DFT results

compound; space group; method; bulk modulus [GPa]
Mg4Ni5Sb4; R3m; r2SCAN+rVV10; 103